SiO$_{2}$/Si$_{0.75}$Ge$_{0.25}$(001) interface with the Si$_{0.75}$Ge$_{0.25}$ strained to Si, Si dangling bond (backed by two Si and one Ge, a model of the Pb1 centre) with As in place of the Si near the interface, d$_{int}$ = 1.0 Å (in Si$_{0.75}$Ge$_{0.25}$, from interface #1)
functional: HSE06
remark: one site in one model; not checked against measurements
passivation reaction energy (negative if exothermic) exchanging atoms with grey As and Si (Fermi level at mid-gap of Si0.75Ge0.25): -1.41 eV

amorphous Ga-Zn oxide (Ga:Zn = 1:5), O atom (bonded to 1 Ga and 3 Zn; 3.05 Å from the defect) at an O vacancy (charge +2; the missing O was bonded to 1 Ga and 2 Zn; nearest metals Zn at 2.0 Å, Zn at 2.7 Å, Ga at 2.7 Å, Zn at 2.8 Å and Zn at 3.0 Å)
functional: r²SCAN
remark: such values missed their lab check; a learned potential made the glass; includes a lasting rearrangement of the glass
C_Q (e²qQ/h) of ¹⁷O: 1.88 MHz
EFG asymmetry parameter η: 0.83

*Ir(CH$_{2}$CHCH$_{2}$)$_{3}$ → *Ir(CH$_{2}$CHCH$_{2}$)$_{2}$(CH$_{2}$CCH$_{2}$) + *H on CH$_{2}$CHCH$_{2}$*-precovered Ir(211), 2.2 CH$_{2}$CHCH$_{2}$* nm⁻², 1.82 nm² of surface per periodic cell
functional: r²SCAN+rVV10//rev-vdW-DF2
remark: the same calculation in rev-vdW-DF2 missed its lab check on clean surfaces' barriers
E$_{a}$ from the adsorbed reactant: 0.92 eV
transition-state energy referenced to the vapour-phase reactant: -2.41 eV
ΔΔE_TS (covered − clean, each vs. gas phase): 2.72 eV

rutile TiO2 [P42/mnm], Mo on Ti's site, charge 0, spin 1, about C2h symmetry, nucleus: Ti with 6 O at 1.93 to 2.00 Å, 3.59 Å from the atom with the most spin, mean of 2 alike
functional: HSE06
remark: hardly checked against measurements for such a metal
principal value of A(⁴⁷Ti) with the smallest magnitude: -1.56 MHz
principal titanium-47 hyperfine parameter of intermediate magnitude: -1.64 MHz
⁴⁷Ti hyperfine matrix eigenvalue with the largest absolute value: -2.51 MHz
core contribution to A$_{iso}$(⁴⁷Ti): 0.52 MHz

β-Si$_{3}$N$_{4}$(0001) passivated by 6.0 NH$_{2}$ and 6.0 NH per nm², etch step (*N)2(*NH)Si(NH2) + HF(g) + MeOH(g) → (*N)2(*NH)SiF + CH3OH(g) + NH3(g) (HF replacing NH2, with MeOH as the proton's relay), simulation cell with a 1.50 nm² cross-section parallel to the surface
functional: r²SCAN+rVV10
ΔZPE‡ (separated reactants → TS): 0.21 eV
difference in zero-point vibrational energy between the separated products and the separated reactants: 0.03 eV

the reaction HI* → H* + I* on Mo(110) precovered with 1.7 PhEt per nm², 1.75 nm² cell, PhEt: ethylbenzene
functional: RPBE//rev-vdW-DF2
remark: not checked against measurements; the search may have missed a lower arrangement of the layer
reaction energy relative to isolated adsorbed species, without coadsorbate interactions: -2.57 eV

sinoite (Si$_{2}$N$_{2}$O), complex formed by B substituting for Si and Al substituting for Si, charge -1, spin 1/2, about C1 symmetry, nucleus: O with 2 Si at 1.62 to 1.63 Å, 2.72 Å from the atom with the most spin
functional: r²SCAN on HSE06 geometries
¹⁷O quadrupole coupling constant: -5.23 MHz
Voronoi spin population of the atom: 0.021 electrons

amorphous In-Zn oxide (In:Zn = 1:3), Zn atom (bonded to 4 O; 2.75 Å from the defect) at interstitial H (charge -1; as a hydroxyl; nearest metals Zn at 2.3 Å, Zn at 2.4 Å, Zn at 2.4 Å, In at 2.7 Å and Zn at 2.8 Å)
functional: HSE06 on r²SCAN geometries
remark: such values missed their lab check; a learned potential made the glass; it may ionize in a larger cell; metals trap two of the electrons, and in HSE06 such forms are almost never as stable as charge +1; includes a lasting rearrangement of the glass
QCC C_Q for Zn-67: -7.3 MHz

AlN, complex formed by Mg substituting for Al and Ca substituting for Al, charge -1, spin 1/2, about Cs symmetry, nucleus: Al with 4 N at 1.89 Å, 4.15 Å from the atom with the most spin, mean of 2 alike
functional: PBEsol on HSE06 geometries
remark: the isotropic part lacks core polarization
isotropic hyperfine parameter a for ²⁷Al: 0.53 MHz
b(²⁷Al) = (A$_{∥}$ − A$_{iso}$)/2: 0.21 MHz

the reaction SiH2Cl2* → SiHCl2* + H* on Si-terminated CoSi2(111) precovered with 1.3 iPr-amd per nm², 1.49 nm² cell, iPr-amd: N,N'-diisopropylacetamidinate
functional: harmonic transition-state theory on optB88-vdW//rev-vdW-DF2
remark: the same calculation in rev-vdW-DF2 missed its lab check on clean surfaces' barriers
200 °C forward rate constant, log10(k/s⁻¹): 3.4
300 °C forward rate constant, log10(k/s⁻¹): 5.0
400 °C forward rate constant, log10(k/s⁻¹): 6.0
log10 of the reverse rate constant in s⁻¹ at 300 °C, per site at unit coverages: -1.9
log10 of the unblocked reaction probability per gas-surface encounter at 300 °C (no blocking by the layer): -6.6

interstitial H in amorphous In-Ga-Zn oxide (In:Ga:Zn = 2:1:1), mean over sites
functional: HISS + transition-state theory with r²SCAN prefactors
remark: a learned potential made the glass; not checked against measurements; in r2SCAN it would probably ionise first at some sites
lg(k/s⁻¹) for the lowest-barrier H jump from metal to metal at 100 °C in charge state -1: 1.6

α-cristobalite SiO2(101) with 4.9 single silanols per nm², reaction O-AlMe2* + O3 → O-AlMe(OOOMe)* (oxidant's insertion; following O-H* + AlMe3 → O-AlMe2* + CH4; the grafted Al is bonded to one O and one OH of the surface), 1.63 nm² cell
functional: r²SCAN+rVV10
remark: not checked against measurements
energy of reaction, from isolated reactants to product: -3.25 eV
E$_{rxn}$ at the most stable site found (product vs. separated reactants): -3.74 eV

an O vacancy near the interface of orthorhombic Hf0.5Zr0.5O2(100) on amorphous Al2O3, 5.9 Å into the orthorhombic Hf0.5Zr0.5O2 from interface 1, total charge 0, reaction: among the atoms of the O vacancy + H2, a step that breaks Zr-H and Hf-H and forms Hf-H
functional: HSE06
remark: one path at one site in one model; a more direct path may be much lower; a doubtful saddle; no saddle lies above both ends; not checked against measurements
back-reaction barrier, E$_{b}$,rev: 0.83 eV

uncoated RuO$_{2}$(110) substrate, ordered monolayer of the thiol C6H6S (R-SH → RS* + H*, R = phenyl, H* on a surface anion)
functional: optB88-vdW on rev-vdW-DF2 geometries
remark: not checked against measurements; r2SCAN+rVV10's magnetism here may be an artefact; a small difference, which magnifies errors; at one density or more, without spin, though the layer may be magnetic
differential reaction energy per molecule from 2.55 to 3.40 molecules/nm² (negative = favorable): -1.5 eV
differential reaction energy per molecule from 3.40 to 5.10 molecules/nm² (negative = favorable): -1.5 eV

RC of the gas-phase abstraction step H + V(N(CH$_{3}$)$_{2}$)4 → H$_{2}$ + V(CH$_{3}$NCH$_{2}$)(N(CH$_{3}$)$_{2}$)3, S = 1
functional: r²SCAN-D4//ωB97X-D3(BJ)
remark: not checked against measurements
298 K enthalpy referenced to the isolated reactants: -2.8 kJ mol⁻¹

amorphous indium gallium zinc oxide with an atomic ratio of In:Ga:Zn = 1:4:1, O atom (bonded to 3 Ga and 1 Zn; 2.91 Å from the defect) at interstitial H (charge -1; as a hydroxyl; nearest metals Ga at 2.3 Å, Ga at 2.5 Å, Ga at 2.5 Å, Ga at 2.9 Å and In at 3.3 Å)
functional: r²SCAN
remark: such values missed their lab check; a learned potential made the glass; metals trap two of the electrons, and in HSE06 such forms are almost never as stable as charge +1; includes a lasting rearrangement of the glass
C_Q (e²qQ/h) of ¹⁷O: -2.29 MHz
EFG asymmetry parameter η: 0.80

gas-phase dissociative electron attachment e⁻ + ScEt3 → ScEt2 + C2H5⁻
functional: r²SCAN-D4//ωB97X-D3(BJ)
remark: not checked against measurements
thermodynamic energy threshold E$_{thr}$ at 0 K: 3.19 eV

near-interface C_O plus H in an a-HfO$_{2}$/a-In$_{3}$GaZn$_{2}$O$_{8}$ stack, 0.5 Å into the a-In$_{3}$GaZn$_{2}$O$_{8}$ from interface 1
functional: HISS
remark: one site in one model; shallow levels aren't counted; the passivant doesn't stay bonded at the defect; the defect moves or rebonds away from this site; includes a wider rearrangement of the stack
equilibrium charge state for E$_{F}$ = E$_{VBM}$ of a-In$_{3}$GaZn$_{2}$O$_{8}$: 7 e
stable charge q with the Fermi energy at the amorphous In$_{3}$GaZn$_{2}$O$_{8}$ conduction-band edge: -1 e

bond-breaking step that turns adsorbed SiHI into adsorbed SiH plus iodine adatom on Si/Ti-terminated Ti$_{5}$Si$_{3}$(0001)
functional: RPBE//rev-vdW-DF2
remark: the program warned about an electronic state; the barrier may be far too high, as the top wasn't joined to the reactant; no saddle, as the path falls straight to the products
forward barrier on the proposed reaction coordinate, measured from the adsorbed reactant: 0.79 eV

rhombohedral LaAlO3 [R-3c], Mg on Al's site next to a vacancy of O, charge -1, atom: O with 1 Al at 1.85 Å, 1 Mg at 2.01 Å and 4 La at 2.48 to 2.84 Å, 2.0 Å from the defect
functional: r²SCAN
remark: the vacancy's electrons may be shared out unevenly
net Bader charge on O in the ground state: -1.52 e
Bader charge difference Δq of O (defective minus pristine crystal): 0.03 e

tetragonal TiSrO$_{3}$ [#140], Rh substituting for Ti, charge +1, spin 1, about C1 symmetry, nucleus: Ti with 6 O at 1.85 to 2.14 Å, 3.99 Å from the atom with the most spin, mean of 2 alike
functional: DD-PBE0 on HSE06 geometries
remark: hardly checked against measurements for such a metal; some of the distortion may be the host's own
⁴⁷Ti Fermi contact term a$_{iso}$: 0.51 MHz
axial component of the ⁴⁷Ti hyperfine tensor, (A∥ − a$_{iso}$)/2: -0.03 MHz

t-phase HfO$_{2}$ (space group P42/nmc) with 3.12 cation% La and 3.12 cation% P, unstressed, disorder represented by a single Hf$_{30}$LaPO$_{64}$ quasirandom cell
functional: LDA
remark: not checked against measurements; the tetragonal cell is distorted, and is tetragonal only on average
average ion-clamped dielectric constant ε$_{∞}$: 5.11

2-atom Nb cluster on the hydroxylated α-Al$_{2}$O$_{3}$(0001) surface (bridging OH density 15.3 nm⁻²), no chemical reaction with the support
functional: HSE06+D3(BJ)//r²SCAN+rVV10
remark: the same calculation in r2SCAN+rVV10 missed its lab check; may include a change of the surface itself; rests on an intact structure that is metastable against reacting with the surface
energy of the heaped or upright form relative to the flat-lying form: 0.39 eV

one adsorbed O atom on an Mg(0001) substrate
functional: transition-state theory on RPBE with r²SCAN+rVV10's prefactor
remark: the same calculation in r2SCAN+rVV10 missed its lab check on barriers
k$_{hop}$ per path along the easiest direction (T = 25 °C): 2.7 s⁻¹
k$_{hop}$ per path along the easiest direction (T = 100 °C): 970 s⁻¹
k$_{hop}$ per path along the easiest direction (T = 250 °C): 800000 s⁻¹
k$_{hop}$ per path along the easiest direction (T = 400 °C): 3.3e+07 s⁻¹

GaAs, complex formed by H at an interstitial site and Se substituting for As, charge +1, spin 1/2, about C3v symmetry, nucleus: As with 4 Ga at 2.42 to 2.45 Å, 4.61 Å from the atom with the most spin, mean of 3 alike
functional: PBEsol on HSE06 geometries
remark: this charge is never the stable one; the isotropic part lacks core polarization; in a test radical the isotropic part was over 25% off the all-electron value
A$_{iso}$(⁷⁵As): 14.6 MHz
axial hyperfine interaction parameter b for ⁷⁵As (where A∥ = a + 2b): 12.6 MHz

Si(001)–HfSiO$_{4}$ interface, O atom (bonded to 2 Si at 1.67 to 1.68 Å with an angle of 139°; 1.7 Å from the defect's centre; at the interface) at a Si dangling bond (backed by two Si and one O) (charge 0; spin moment 1 μB; 0.7 Å into the Si from the interface) in a stack
functional: PBEsol ΔSCF on HSE06 geometries
remark: atoms' shifts narrowly missed their lab check; one small model of the interface
O 1s binding energy shift due to initial-state effects, relative to the line averaged over the interior of the amorphous HfSiO$_{4}$ before the defect is introduced: 0.60 eV
O 1s CLS, screening part (ref. mean line inside defect-free a-HfSiO$_{4}$): -0.78 eV

gaseous Fe(CO)4(NMe3), name: tetracarbonyl(trimethylamine)iron
functional: r²SCAN-D4//ωB97X-D3(BJ)
remark: not checked against measurements; the double hybrid and the other functionals disagree
IE_v: 7.57 eV
IE_ad: 6.99 eV
adiabatic EA (anion relaxes to weakly associated fragments): 1.49 eV

bare Ge(100), with buckled dimers (p(2×2)), N atom (in NH; bonded to H, and to 2 Ge of the surface) of reacted NH (inserted into a surface Ge-Ge bond), coverage 0.78 per nm²
functional: HSE06 ΔSCF on r²SCAN+rVV10 geometries
remark: other products may be lower
E$_{B}$(N 1s) (adsorbate-free surface E$_{vac}$ = 0, calibrated to one experimental line): 401.84 eV

amorphous indium gallium zinc oxide with an atomic ratio of In:Ga:Zn = 3:1:1, H atom (neighbours Zn at 1.60 Å (which has 3 O), In at 2.25 Å (4 O); nearest O at 2.68 and 2.77 Å) at an O vacancy holding one H (charge -1; as H on metal; the missing O was bonded to 2 In and 2 Zn; nearest metals Zn at 1.7 Å, In at 2.2 Å, Zn at 2.3 Å, In at 2.6 Å and Zn at 3.7 Å)
functional: HSE06 on r²SCAN geometries
remark: such values missed their lab check, which had only other elements; a learned potential made the glass; it may ionize in a larger cell; metals trap two of the electrons, and in HSE06 such forms are almost never as stable as charge +1
quadrupolar coupling C_Q(²H): 0.073 MHz
EFG asymmetry parameter η: 0.05

substitutional C on a Si site at the C54 TiSi$_{2}$(001)/Ru(0001) coincidence interface, 1 solute atom per 0.79 nm², 1:3 surface cell match, 29.9° rotation, Ru strained by 2% and 1.4%, a < b < c setting
functional: r²SCAN
remark: not checked against measurements; an idealized interface, with no sites tried inside the Ru; may depend strongly on the coverage; the conductor would break within itself first
free-surface segregation energy from its most stable form, off the lattice sites beside an empty Si site, in bulk TiSi2 (negative if bound) (solute on the TiSi2 fracture surface): -2.31 eV

BaF$_{2}$ (111), reaction Ba* + 2 F* + CO(g) → Ba vacancy + BaF2(CO)(g) at a top Ba atom (originally bonded to 7 F), simulation cell with a 1.48 nm² cross-section parallel to the surface
functional: r²SCAN+rVV10
remark: not checked against measurements
net reaction energy per atom removed: 5.73 eV

RhF$_{4}$(ad) → RhF$_{3}$(ad) + F(ad) on Al/Rh-terminated RhAl(110) precovered with 7.9 × 10¹⁴ C atoms/cm², 1.01 nm² of surface per periodic cell
functional: harmonic transition-state theory on r²SCAN+rVV10//rev-vdW-DF2
remark: the same calculation in rev-vdW-DF2 missed its lab check on clean surfaces' barriers; the surface itself rearranges; a bond is so stretched that an adsorbate may be little more than its pieces; the layer rearranges into a lower form than its reference; an adsorbed state may be short-lived; the layer rearranges into a higher form than its reference, and a lower one may exist; the layer has a lower arrangement that the search missed; counts from the reactant's rearranged layer; may include a further rebuilding of the surface; the layer is metastable; no saddle was found on the path; further bonds break past the saddle
log10 of the reverse rate constant in s⁻¹ at 300 °C, per site at unit coverages: -4.5